Calculated properties

ordered MoTe<sub>1.25</sub>S<sub>0.75</sub> in Cm, shear strain of +3% between the [001] and [010] directions
functional: r2SCAN+rVV10
calculated smallest direct gap: 1.085 eV

S<sub>4</sub>Sc<sub>6</sub>Te in C2/m
functional: HISS
volume: 19.6 Å³ per atom

BaO<sub>2</sub>Zn in P3<sub>1</sub>21, +2% [0001] uniaxial strain, lateral dimensions fixed
functional: r2SCANh
calculated band gap: 3.58 eV

Au<sub>5</sub>CaPb<sub>2</sub> in Immm
functional: LDA
calculated band gap: 0.00 eV

corundum-type O<sub>3</sub>V<sub>2</sub>, shear strain of +3.38% between the [0001] and [11-20] directions
functional: PBEsol+DMFT
largest lasting moment of a d shell in the paramagnet: 1.679 μB
largest instantaneous moment of a d shell: 2.093 μB
mass enhancement of the quasiparticles: 4.795

Ir<sub>2</sub>Ta<sub>3</sub>Zr<sub>3</sub> in Pmm2
functional: PET-MAD-S 1.6 (machine-learned potential)
bulk modulus: 151 GPa

Cl<sub>6</sub>KNaSr<sub>2</sub> in R3, ε<sub>biax</sub> = -2.4% in the (10-10) plane
functional: HSE06
calculated smallest direct gap: 6.641 eV
hole mass (harmonic mean over directions): 1.554 m_e
energy relative to the unstrained cell: 3.619 meV/atom
mean in-plane stress, positive in tension: -0.679 GPa

Cd2BO3F in R-3c
functional: HSE06
calculated smallest direct gap: 4.540 eV
shear modulus (Hill average): 10.06 GPa
Young's modulus (Hill average): 28.77 GPa
elastic constant C11: 116.7 GPa
elastic constant C12: 62.95 GPa
elastic constant C13: 55.83 GPa

AlCoRuW in Pmmm
functional: PBEsol+DMFT
largest lasting moment of a d shell in the paramagnet: 0.783 μB
largest instantaneous moment of a d shell: 1.538 μB
mass enhancement of the quasiparticles: 2.014

Ru<sub>2</sub>Si<sub>2</sub>U in I4/mmm
functional: LDA+U
remark: not the ground state
density of states within about 0.2 eV of the Fermi level: 1.441 states/eV per atom
spin polarisation near the Fermi level: 49.82 %
largest spin moment on one atom: 1.224 μB
measured: ordered moment 0.03 μB (for U, low temperature ordered moment)

CuNi<sub>4</sub>SbSn<sub>2</sub> in I4/mmm
functional: SOGGA11
energy of formation: 0.06 eV per atom

Ga<sub>2</sub>Se<sub>4</sub>Te in I4/m, +1% axial strain in the [001] direction
functional: LDA
hole mass (harmonic mean over directions): 1.033 m_e

GaO<sub>6</sub>Y<sub>3</sub> in Cmc2<sub>1</sub>, ε<sub>biax</sub> = +1% in the (001) plane
functional: PBEsol
remark: doubtful
hole mass (harmonic mean over directions): 1.728 m_e

2H-CuAlO2 in P63/mmc, +0.5% biaxial strain in the (10-10) plane
functional: r2SCAN+D4
mean electron mass: 0.70 electron masses

AlAsB<sub>5</sub>P<sub>5</sub> in P3m1, +3% axial strain in the [11-20] direction
functional: r²SCAN
lattice constant a: 3.323 Å
lattice constant c: 16.77 Å
density: 3.166 g/cm³
mean distance to the nearest neighbour: 2.013 Å
shortest distance from Al to its first shell of neighbours: 2.220 Å
longest distance from Al to its first shell of neighbours: 2.374 Å

ordered Si<sub>0.5</sub>Ge<sub>0.5</sub>S<sub>2</sub> in P1
functional: CAM-B3LYP
remark: doubtful: it includes the strain energy of another functional's geometry
energy relative to the I-4 order: 2.093 meV/atom